Simulation summary

[HSE06-D3(BJ) on r2SCAN+rVV10 geometries] bilayer of GaSe-type In2SSe (Se-In-In-S from the bottom) on InSe in AbbA AbbA stacking, sites lettered from the bottom, anions in capitals, strained to a common lattice (remark: not checked against measurements; sensitive to the layer spacing, which this method didn't relax): energy relative to AbbA BccB stacking = 131.89 meV per unit cell
[LDA] parallel bilayer InSe at the midpoint of the sliding path from AbbA BccB to AbbA CaaC, sites lettered from the bottom, anions in capitals (remark: not checked against measurements): energy relative to AbbA BccB stacking = 21.16 meV per unit cell, interlayer spacing between the facing atomic planes = 3.035 Å